DFT results

- monoclinic Pt₃Si(111̄) on top of tetragonal barium titanate (100), fit 2: r2SCAN+rVV10 (remark: this method failed a lab check: work of separation) work of separation 1.44 J/m²
- Ni(111) on GeO2(100) (rutile structure): r2SCAN+rVV10 with HSE06 band edges electron barrier -0.112 eV
- R3c Ag3AsSe3(11-20) on R-3m NaN3(01-12): r2SCAN+rVV10 work of separation 0.282 J/m², shortest distance across 2.35 Å, interface dipole 0.861 eV
- R-3m KTbS2(10-14) on R-3m BaGeF6(01-12), fit 2: r2SCAN+rVV10 work of separation 0.446 J/m², shortest distance across 2.31 Å, interface dipole -0.123 eV
- La-Ga-Al compound La₂Ga₆Al (space group Amm2): DFT-r2SCAN magnetic moment 0.00 μB/atom
- Mo0.25W0.75S2 on PtSTe: r2SCAN+rVV10 with HSE06 band edges electron barrier from the lower sheet into the upper -0.106 eV
- tetragonal Zr₃Ge(100) deposited on hexagonal copper aluminum oxide (101̄0): r2SCAN+rVV10 with HSE06 band edges (remark: this method failed a lab check: a barrier's change between two metals on one substrate) electron barrier 1.22 eV, hole barrier 2.29 eV
- YOBr on SnS: r2SCAN+rVV10 binding energy 12.6 meV/Å², spacing 3.52 Å, interface dipole -0.144 eV